Calculated properties

When neutral Mn on the Y site in monoclinic Y2MnNiO6 (#12) (pure-element reservoirs, 40-atom supercell) is calculated with DFT-PBEsol, the defect formation energy is 6.2 eV. When neutral antisite Si on the Ir sublattice (SiIr) in IrLaSiP (P4/nmm, tetragonal) (32-atom cell, from the pure elements) is calculated with r2SCAN-L (remark: doubtful: it includes the strain energy of another functional's geometry), the defect formation energy is 2.5 eV.